r2SCAN predicts that the rhombohedral CsRbSn2O3 (01-15) surface (R-3m) has a γ_surf of 0.39 J m-2.
r2SCAN+rVV10 gives the (10-14) surface of Ir2Si3Se3 (R-3) a γ_surf of 1.38 J m-2.